Computed values

| crystal | symmetry | system | functional | remark | d_min(C-C) at the core [Å] | maximum C–C bond length at the dislocation core [Å] |
|---|---|---|---|---|---|---|
| carbon | #227 | 60° perfect dislocation, Burgers vector 1/2⟨110⟩, line along ⟨110⟩, glide plane (111), core structure: glide set, with a 5/7 ring and its core atoms paired along the line, dipole array with cores 12 Å apart | r2SCAN meta-GGA | not checked against measurements | 1.45 | 1.84 |